compound & system & theory & remark & result \\
\hline
amorphous Zn2SiO4 & reaction Si-O + HF → Si-F + H-O of one molecule with one Si-O bond, at one 1.64 Å bond picked for a low transition state, with the attacked Si bonded to 4 O, and the leaving O to 1 Si and 2 Zn at angles of 108° and 125° to the bond & rev-vdW-DF2 on r2SCAN+rVV10 geometries & barely checked against measurements; a learned potential made the glass; other bonds change too; probably about 0.2 eV too low, to judge by coupled cluster on molecules; the search is unsure in glasses with a metal; the molecule is no longer intact at the start; a higher saddle may lie on the way & activation barrier (from the molecule's lowest state beside the bond) 0.53 eV \\
clean Ag(111) slab & etch step SF6(g) → 3 F (each on 2 Ag) + SF3 (near the surface, with no covalent bond to it), where the SF3 is held as a cation (SF6 breaking its S-F bond), lateral cell area of 1.15 nm² & r2SCAN+rVV10 & not checked against measurements; a structure isn't fully relaxed & activation barrier (from the adsorbed state) 0.44 eV; transition-state energy (relative to the separated reactants) 0.17 eV; reverse barrier 1.91 eV; overall barrier (largest rise from any state to a later one) 0.44 eV \\
(0001)-oriented α-quartz (SiO$_2$) with surface fluorine at an areal density of 9.7 atoms/nm² & etch step (*O)2SiF2 + HF(g) + HF(g) → (*O)SiF3 + *OH + HF(g) (HF breaking the Si-O back bond, with a second HF as the proton's relay), periodic slab with a lateral area of 1.44 nm² & HSE06-D3(BJ)//r2SCAN+rVV10 with a ωB97M-V cluster correction & r2SCAN+rVV10 missed its lab check on barriers & activation barrier (from the adsorbed state) 1.14 eV; transition-state energy (relative to the separated reactants) 0.62 eV; reverse barrier (from the adsorbed products) 0.88 eV \\
Si(110), with one H on each top Si atom & etch step (*Si)(*SiH)2SiH + HCl(g) → (*SiH)2SiHCl + *SiH (HCl breaking the Si-Si back bond), 1.25 nm² cell & r2SCAN+rVV10 & this method missed its lab check on barriers & activation barrier (from the adsorbed state) 2.17 eV; transition-state energy (relative to the separated reactants) 2.03 eV; reverse barrier 2.43 eV; overall barrier (largest rise from any state to a later one) 2.17 eV \\
otherwise H-covered (11-20) surface of 4H-SiC & reaction H2O(g) → OH* + H* (dissociative adsorption; OH goes to the Si atom and H to the C atom) at two bonded surface atoms (bare Si and bare C), 1.07 nm² slab cell & HSE06-D3(BJ)//r2SCAN+rVV10 & r2SCAN+rVV10 missed its lab check on barriers & activation barrier (from the adsorbed state) 0.14 eV; transition-state energy (relative to the separated reactants) -0.93 eV; reverse barrier 3.03 eV \\
otherwise H-covered Si(001)-2×1, with its top two layers of Ge & reaction Cl* + H* → HCl(g) (recombinative desorption) at the two atoms of one dimer (Ge-Cl and Ge-H), 2.36 nm² slab cell & HSE06-D3(BJ)//r2SCAN+rVV10 with a ωB97M-V cluster correction & r2SCAN+rVV10 missed its lab check on barriers & activation barrier 2.01 eV; reverse barrier (from the adsorbed products) 0.17 eV; overall barrier (largest rise from any state to a later one, desorption included) 2.16 eV \\
amorphous HfO$_2$ film surface carrying 6.7 fluorine atoms per nm² & ligand transfer F* + SiCl2(CH3)2 → Cl* + SiFCl(CH3)2, which hands Cl to a top Hf atom (originally bonded to 5 F and 1 O), lateral cell area of 1.19 nm² & rev-vdW-DF2//r2SCAN+rVV10 & r2SCAN+rVV10 missed its lab check on barriers; a higher saddle may lie on the way; one patch of a glass that a learned potential made; the barrier may be largely the molecule's release from another site; the surface is metastable, as it has a lower form & activation barrier (from the adsorbed state) 1.07 eV; transition-state energy (relative to the separated reactants) 0.26 eV; reverse barrier (from the adsorbed products) 0.83 eV; overall barrier (largest rise from any state to a later one, desorption included) 1.07 eV \\
otherwise Cl-covered Ge(001)-2×1 & reaction SiH2Cl2(g) → SiH2Cl* + Cl* (dissociative adsorption) at the two atoms of one dimer (bare Ge and bare Ge), 2.56 nm² cell & RPBE//r2SCAN+rVV10 & r2SCAN+rVV10 missed its lab check on barriers & activation barrier (from the adsorbed state) 0.67 eV; transition-state energy (relative to the separated reactants) 0.72 eV; reverse barrier 1.01 eV; overall barrier (largest rise from any state to a later one) 0.72 eV \\
B/P co-doped amorphous silica (3 B and 2 P per 14 Si, Si$_{28}$B$_6$P$_4$O$_{75}$ supercell) & reaction P=O + NH3 → P(NH2)-OH of one molecule with one P=O bond, site-averaged over 3 representative bonds & PBE0-D3(BJ) on r2SCAN+rVV10 geometries & barely checked against measurements; the glass is a bond-switching model; probably about 0.2 eV too low, to judge by coupled cluster on molecules; at some sites it includes the molecule's move from another atom, where it may react more easily & activation barrier (from the molecule's lowest state beside the bond) 1.47 eV \\
amorphous Si$_3$N$_4$ surface with 4.3 NH$_2$ nm⁻² and 4.3 NH nm⁻² & reaction BuNH2 → C4H11N* (in which the surface's N-Si bond parts; BuNH2 = butylamine), lateral cell area: 1.16 nm² & HSE06-D3(BJ)//r2SCAN+rVV10 & r2SCAN+rVV10 missed its lab check on barriers; its edge-sharing tetrahedra may be unusually reactive; one patch of a glass that a learned potential made; the slab has a lower form & activation barrier (from the adsorbed state) 1.02 eV; transition-state energy (relative to the separated reactants) 0.10 eV \\
HfF$_4$ surface with (100) orientation & ligand transfer F* + BBr3 → Br* + BFBr2, which hands Br to a top Hf atom (originally bonded to 6 F), lateral cell area of 1.52 nm² & r2SCAN+rVV10 & this method missed its lab check on barriers; a lower path may exist & activation barrier (from the adsorbed state) 0.41 eV; transition-state energy (relative to the separated reactants) -0.32 eV; reverse barrier (from the adsorbed products) 0.35 eV; overall barrier (largest rise from any state to a later one, desorption included) 0.41 eV \\
amorphous TiO2 with 4.1 OH per nm² & reaction TiCl4 → TiCl3* + Cl*, 1.46 nm² cell & optB88-vdW//r2SCAN+rVV10 & r2SCAN+rVV10 missed its lab check on barriers; one patch of a glass that a learned potential made; the adsorbed molecule has a nearly broken bond & activation barrier (from the adsorbed state) 0.54 eV \\
Cu(111) (clean surface) & reaction CH3S* + H2 → MeSH + H* at a full inhibitor layer of methanethiol (bound by MeSH → CH3S* + ½ H2; 6.1 per nm²), lateral cell area: 1.48 nm² & r2SCAN+rVV10 & this method missed its lab check on layers' densities and losses; a higher saddle may lie on the way & activation barrier (from the adsorbed state) 1.00 eV; transition-state energy (relative to the separated reactants) 0.95 eV \\
amorphous Al$_2$O$_3$ with 7.2 OH/nm² & reaction WCl5 → WCl4* + Cl*, lateral cell area: 1.11 nm² & ωB97M-V//r2SCAN+rVV10 & r2SCAN+rVV10 missed its lab check on barriers; a higher saddle may lie on the way; an unconfirmed saddle; includes a surface proton's move; one patch of a glass that a learned potential made; other bonds change too; the adsorbed molecule has a nearly broken bond; the slab has a lower form & activation barrier (from the adsorbed state) 0.41 eV \\
PSG with a cation fraction P/(P + Si) of 1/9 (model Si$_{32}$P$_4$O$_{74}$) & reaction Si-O + HCl → Si-Cl + H-O of one molecule with one Si-O bond, single site chosen for a low-energy product: bond length 1.63 Å, Si under attack with 4 O neighbors, departing O with 2 Si neighbors and a bond angle of 137° & r2SCAN on r2SCAN+rVV10 geometries & barely checked against measurements; the glass is a bond-switching model; probably about 0.2 eV too low, to judge by coupled cluster on molecules; the starting state may be no true minimum & activation barrier (from the molecule's lowest state beside the bond) 2.63 eV \\
bare TiN(100) & reaction [C6H3N3]H* + RuO4 → [C6H3N3]ORuO2(OH)* at a full inhibitor layer of benzotriazole (bound by benzotriazole → C6H4N3* + ½ H2; 5.0 per nm²), less one molecule per cell,, 1.78 nm² cell & rev-vdW-DF2//r2SCAN+rVV10 & not checked against measurements; the adsorbed precursor is ionized, so this holds only at about one per cell & activation barrier (from the adsorbed state) 0.85 eV \\
hydroxylated rutile SnO$_2$ (110) surface with terminal and bridging OH densities of 4.7 and 4.7 nm⁻² respectively & reaction (O)2Sn(NMe2)2* + H2O → (O)2Sn(NMe2)(OH)* + HNMe2 (co-reactant's ligand exchange; following O-H* + Sn(NMe2)4 → O-Sn(NMe2)3* + HNMe2 and then O-H* + O-Sn(NMe2)3* → (O)2Sn(NMe2)2* + HNMe2; the grafted Sn is bonded to two O of the surface), 1.29 nm² slab cell & rev-vdW-DF2//r2SCAN+rVV10 & r2SCAN+rVV10 missed its lab check on barriers; a lower path may exist; sensitive to the slab's thickness; the starting fragment isn't quite the equation's & activation barrier (from the adsorbed state) 0.57 eV; transition-state energy (relative to the separated reactants) -0.19 eV; reverse barrier (from the adsorbed products) 0.82 eV; overall barrier (largest rise from any state to a later one, desorption included) 0.88 eV \\
hydroxylated hexagonal-phase La$_2$O$_3$ (0001) (OH coverage = 10.0 nm⁻²) & reaction O-H* + AlMe2Cl → O-AlMeCl* + CH4 (first ligand exchange), 1.20 nm² slab cell & RPBE//r2SCAN+rVV10 & r2SCAN+rVV10 missed its lab check on barriers; a higher saddle may lie on the way; a lower path may exist & activation barrier (from the adsorbed state) 1.09 eV; transition-state energy (relative to the separated reactants) -0.46 eV; reverse barrier (from the adsorbed products) 2.18 eV \\
bare C54-TiSi$_2$(001) slab & reaction Hf(OiPr)4 → Hf(OiPr)3* + OiPr* (with further changes of bonds; Hf(OiPr)4 = tetraisopropoxohafnium), lateral cell area: 1.57 nm² & optB88-vdW//r2SCAN+rVV10 & r2SCAN+rVV10 missed its lab check on barriers; a higher saddle may lie on the way; a lower path may exist; includes a rearrangement of the surface; other bonds change too; the slab has a lower form & activation barrier (from the adsorbed state) 0.70 eV \\
W(110) (clean surface) & reaction MoF6 → MoF6* (between the inhibitors) at a full inhibitor layer of acetylacetone (enol) (bound by Hacac → C5H7O2* + ½ H2; 2.7 per nm²), lateral cell area: 1.48 nm² & r2SCAN+rVV10 & not checked against measurements; the adsorbed precursor is ionized, so this holds only at about one per cell; the inhibitors move aside, over an unknown barrier; the top may be a constrained point on the way into the layer & activation barrier (from the adsorbed state) 0.78 eV \\
Al$_{0.5}$Ga$_{0.5}$As (110) surface, otherwise clean & reaction CH3* + H* → CH4(g) (recombinative desorption) at two bonded surface atoms (Ga-CH3 and As-H), 1.36 nm² slab cell & rev-vdW-DF2//r2SCAN+rVV10 & r2SCAN+rVV10 missed its lab check on barriers; a higher saddle may lie on the way; one random arrangement of the alloy & activation barrier 1.44 eV; reverse barrier (from the adsorbed products) 1.88 eV \\
SrTiO$_3$ in the amorphous state & reaction Ti-O + H2O → Ti-OH + H-O of one molecule with one Ti-O bond, at a representative 1.87 Å Ti–O bond, attacked Ti coordinated by 4 O, leaving O by 2 Ti and 2 Sr at 89°, 91° and 136° to the bond & r2SCAN on r2SCAN+rVV10 geometries & barely checked against measurements; a learned potential made the glass; other bonds change too; probably about 0.2 eV too low, to judge by coupled cluster on molecules; the search is unsure in glasses with a metal; includes the molecule's move from another atom, where it may react more easily; leaves out any barrier to the bond's final parting; a higher saddle may lie on the way & activation barrier (from the molecule's lowest state beside the bond) 0.40 eV \\
fluorinated m-ZrO$_2$(-111), F areal density 18.0 × 10¹⁴ cm⁻² & ligand transfer F* + GaCl3 → Cl* + GaFCl2, which hands Cl to a top Zr atom (originally bonded to 5 F and 3 O), lateral cell area of 1.33 nm² & HSE06-D3(BJ)//r2SCAN+rVV10 & r2SCAN+rVV10 missed its lab check on barriers; a higher saddle may lie on the way; a lower path may exist; other bonds change too; the barrier may be largely the molecule's release from another site; the starting site has a lower form; the surface is metastable, as it has a lower form & activation barrier (from the adsorbed state) 0.78 eV; transition-state energy (relative to the separated reactants) -0.36 eV; reverse barrier (from the adsorbed products) 0.32 eV; overall barrier (largest rise from any state to a later one, desorption included) 1.84 eV \\
Mo(110) (clean surface) & reaction benzotriazole → C6H4N3* + H* (by N-H scission), lateral cell area: 1.12 nm² & rev-vdW-DF2//r2SCAN+rVV10 & r2SCAN+rVV10 missed its lab check on barriers & activation barrier (from the adsorbed state) 0.94 eV; transition-state energy (relative to the separated reactants) -2.78 eV \\
clean (10-10) surface of GaN & reaction Si (adatom) + Ga (top layer) → Si (top layer) + Ga (adatom) (an adatom's exchange into the top layer), 1.32 nm² slab cell & HSE06-D3(BJ)//r2SCAN+rVV10 & not checked against measurements & activation barrier 0.95 eV; reverse barrier 2.56 eV \\
Cu2O(100) with 5.6 bridging OH per nm² (a model of copper's native oxide) & reaction O-H* + MoO2Br2 → O-MoO2Br* + HBr, 1.43 nm² cell & HSE06-D3(BJ)//r2SCAN+rVV10 & r2SCAN+rVV10 missed its lab check on barriers; an electron probably moves on adsorption; the path was followed in a higher electronic state & activation barrier (from the adsorbed state) 0.76 eV \\
clean Si(001)-2×1, with its top layer of Ge & reaction Sb (second layer) + Ge (top layer) → Sb (top layer) + Ge (second layer) (direct exchange between the top two layers; the two bonded atoms swap places directly, with no adatom or vacancy to help), 2.36 nm² cell & HSE06-D3(BJ)//r2SCAN+rVV10 & not checked against measurements & activation barrier 1.38 eV; reverse barrier 1.93 eV; overall barrier (largest rise from any state to a later one) 1.38 eV \\
OH-terminated wz-CoO(0001), 5.7 bridge-bonded OH per nm², a model for cobalt's native oxide & reaction O-H* + MoOF4 → O-MoF4(OH)*, lateral cell area: 1.40 nm² & rev-vdW-DF2//r2SCAN+rVV10 & r2SCAN+rVV10 missed its lab check on barriers; a higher saddle may lie on the way; includes a rearrangement of the surface; other bonds change too; this method nearly closes the oxide's gap & activation barrier (from the adsorbed state) 1.24 eV \\
clean As-terminated Si(001)-(2×1) & reaction Sb (adatom) + As (top layer) → Sb (top layer) + As (adatom) (an adatom's exchange into the top layer), 2.36 nm² slab cell & r2SCAN+rVV10 & not checked against measurements; a lower path may exist & activation barrier 1.58 eV; reverse barrier 0.32 eV \\
a-SiO$_2$ with OH:Si = 1:6 (Si$_{36}$O$_{75}$H$_6$ cell) & reaction Si-OH + H2O → Si-OH + H2O of one molecule with one Si-OH bond, at the bond with the most stable TS found & r2SCAN on r2SCAN+rVV10 geometries & barely checked against measurements; the glass is a bond-switching model; probably about 0.2 eV too low, to judge by coupled cluster on molecules & activation barrier (from the molecule's lowest state beside the bond) 1.47 eV \\
NiAl(110) with 1.1 Cl per nm² on its terrace & etch step *AlCl + *Cl → AlCl2(g) (the Al is an adatom, and takes Cl from the terrace), 0.92 nm² cell & r2SCAN+rVV10 & not checked against measurements; a higher saddle may lie on the way & activation barrier 0.13 eV; reverse barrier (from the adsorbed products) 0.47 eV \\
clean (0001) surface of Co & reaction H2 → H* + H* (dissociative adsorption), 0.84 nm² slab cell & rev-vdW-DF2//r2SCAN+rVV10 & r2SCAN+rVV10 missed its lab check on barriers & activation barrier (from the adsorbed state) 0.06 eV; transition-state energy (relative to the separated reactants) -0.21 eV; reverse barrier 0.77 eV \\